{"formula": "Nb3Mo7", "sg": "C2/m", "case": "(31-2) surface", "xc": "RPBE", "RPBE molecular adsorption energy of N2 [eV]": -1.48}
{"formula": "YNi5Si3(0 1 0) surface", "sg": "Pnma", "xc": "RPBE", "RPBE molecular adsorption energy of N2 [eV]": -0.29}
{"formula": "Dy5BS4(0 0 1) surface", "sg": "I4/m", "xc": "RPBE", "RPBE molecular adsorption energy of N2 [eV]": -1.02}
{"formula": "BaAgBi", "sg": "P63/mmc", "case": "(10-12) surface", "xc": "RPBE", "RPBE molecular adsorption energy of N2 [eV]": -0.09}
{"formula": "beta-molybdenum monoboride(1 1 1) surface", "xc": "RPBE", "RPBE molecular adsorption energy of N2 [eV]": -0.39}
{"formula": "BaAg5(10-10) surface", "sg": "P6/mmm", "xc": "RPBE", "RPBE molecular adsorption energy of N2 [eV]": -0.09}
{"formula": "YGe2", "sg": "Cmmm", "case": "(151) surface", "xc": "RPBE", "RPBE molecular adsorption energy of N2 [eV]": -0.22}
{"formula": "inverse perovskite Pr3InN(1 0 0) surface", "xc": "RPBE", "RPBE molecular adsorption energy of N2 [eV]": -1.32}
{"formula": "Y4Ge3(2 1 1) surface", "sg": "I-43d", "xc": "RPBE", "RPBE molecular adsorption energy of N2 [eV]": -0.40}
{"formula": "Hf3SnN2(0001) surface", "sg": "P63/mmc", "xc": "RPBE", "RPBE molecular adsorption energy of N2 [eV]": -2.34}
{"formula": "La2AlGe2(1 2 1) surface", "sg": "Immm", "xc": "RPBE", "RPBE molecular adsorption energy of N2 [eV]": -0.17}
{"formula": "Ca3Ag2Al7(10-11) surface", "sg": "R-3m", "xc": "RPBE", "RPBE molecular adsorption energy of N2 [eV]": -0.17}
{"formula": "ScCoAl", "sg": "Amm2", "case": "(100) surface", "xc": "RPBE", "RPBE molecular adsorption energy of N2 [eV]": -1.24}
{"formula": "LaPd2In", "sg": "P63/mmc", "case": "(10-13) surface", "xc": "RPBE", "RPBE molecular adsorption energy of N2 [eV]": -0.25}
{"formula": "Y4Ir2Cl(0001) surface", "sg": "R-3m", "xc": "RPBE", "RPBE molecular adsorption energy of N2 [eV]": -0.24}
{"formula": "Ni3Sn-type Mn3Sn(10-10) surface", "xc": "RPBE", "RPBE molecular adsorption energy of N2 [eV]": -0.38}
{"formula": "Sc2RuGa8", "sg": "P4/mmm", "case": "(113) surface", "xc": "RPBE", "RPBE molecular adsorption energy of N2 [eV]": -0.51}
{"formula": "B2 YIn(1 1 0) surface", "sg": "Pm-3m", "xc": "RPBE", "RPBE molecular adsorption energy of N2 [eV]": -0.50}
{"formula": "ScTi2N2(1 0 3) surface", "sg": "Immm", "xc": "RPBE", "RPBE molecular adsorption energy of N2 [eV]": -1.80}